First-principles data

Ni5Ga2Sb (I4/mmm) was studied in r2SCAN, where its magnetic moment equals 0.05 μB/atom.